Calculated properties

[PBE] YTlOSe [Pmm2], -0.8% biaxial strain in the (010) plane: d_max from Tl to its first coordination shell = 3.017 Å, out-of-plane strain ε⊥ for the (010) orientation = 0.774 %
[PBE] TlGaSeTe [Fmmm], -1% axial strain in the [100] direction: d_max from Tl to its first coordination shell = 3.585 Å, mean transverse normal strain = 0.245 %
[PBE] CsTlAs2F12 [P-1]: d_max from Tl to its first coordination shell = 3.193 Å